DFT results

According to r2SCAN, an O atom (bonded to 1 In and 2 Ga; 2.66 Å from the defect) at an O vacancy holding two H (charge +2; as one H on metal and a hydroxyl; the missing O was bonded to 1 In, 1 Ga and 1 Zn; nearest metals Zn at 1.9 Å, Ga at 2.0 Å, In at 2.5 Å, Ga at 2.7 Å and Ga at 3.1 Å) in amorphous InGaZnO4 (remark: such values missed their lab check; a learned potential made the glass) has a quadrupole coupling C_Q of ¹⁷O of 4.89 MHz and a field-gradient asymmetry η of 0.20.